Simulation summary

Formula & Space group & System & Theory & Remark & Result \\
\hline
GaAlSeS & - & sheet & LDA & doubtful & electron affinity (EA) 3.63 eV \\
Zr2PdAuGa2 & P-6m2 & 1 + 1 superlattice & PET-OMAD-S (machine-learned potential) & - & isotropic shear modulus μ (Hill approximation) 48.16 GPa; Young's modulus (Voigt–Reuss–Hill average) 128.2 GPa; highest Gamma-point phonon wavenumber of the calculated cell 223.2 cm-1; Poisson's ratio (Hill) 0.331; longitudinal sound speed in the polycrystalline material 4.349 km/s; transverse wave speed c$_{T}$ in a polycrystalline solid 2.188 km/s \\